First-principles data

orthorhombic Co2OF3 (Imma) / r2SCAN+U / relative volume change on filling with lithium: 5.9 % / V_avg for Li intercalation: 3.46 V / average binding energy of interstitial Li: 3.46 eV/atom / lithium uptake in atoms per formula unit: 0.5 / decomposition energy after filling with lithium (negative if stable): 123 meV/atom
rhombohedral GdFeF6 (R-3) / r2SCAN+U / relative volume change on filling with lithium: -3.4 % / V_avg for Li intercalation: 3.12 V / average binding energy of interstitial Li: 3.12 eV/atom / lithium uptake in atoms per formula unit: 1 / decomposition energy after filling with lithium (negative if stable): 100 meV/atom